Calculated properties

Compound, Space group, System, Theory, Computed lowest direct band-gap energy E_dir [eV], lab value
BaSrHf2O6, "P4/mmm, #123", "+2% strain along [001], no Poisson relaxation", DFT-PBE, 3.844, -
monoclinic indium(II) selenide, -, "(001) biaxial strain, ε = +1.2%", PBE+D3(BJ), 0.923, "unstrained InSe (rhombohedral, R3m): smallest direct gap = 1.35 eV"
cubic perovskite caesium magnesium fluoride, -, "(001) biaxial strain, ε = +2.4%", GW (G0W0 from PBE), 10.26, -
Sr2OSe, R-3m, -, DFT (LDA), 2.260, -
ordered Ga0.5Al0.5N, "P3m1, #156", "(0001) biaxial strain, ε = -1.2%", DFT-PBEsol, 2.635, -
Cs2S3, Cmc21, on the lattice of Cs2Se3, DFT-r2SCAN, 1.758, -
La2Y3LuO9, "Cm, #8", -, DFT-r2SCAN, 4.246, -
Ga3Al3Sb3Bi2As, Cm, at 1.5 GPa, DFT-HSE06, 0.848, -